With r²SCAN + spin-orbit coupling, we obtain for C₆H₁₂Cl₄N₂O₂Sn in #2 a spin splitting ΔEVB of 0.00 meV, a VB spin-splitting coefficient α of 0.00 eV Å, a CB spin splitting of 0.00 meV and a SOC-induced spin-splitting parameter α (conduction band) of 0.00 eV Å. Calculations on InGeF3 in P21/m with r²SCAN + spin-orbit coupling yield a spin splitting ΔEVB of 0.00 meV, a VB spin-splitting coefficient α of 0.00 eV Å, a CB spin splitting of 0.00 meV and a SOC-induced spin-splitting parameter α (conduction band) of 0.00 eV Å. Calculations on CuNbS₄Tl₂ in #70 with r²SCAN + spin-orbit coupling yield a spin splitting ΔEVB of 0.00 meV, a VB spin-splitting coefficient α of 0.00 eV Å, a CB spin splitting of 0.00 meV and a SOC-induced spin-splitting parameter α (conduction band) of 0.00 eV Å. With r²SCAN + spin-orbit coupling, we obtain for F₇GeTl₃ in #8 a spin splitting ΔEVB of 4 meV and a CB spin splitting of 2 meV.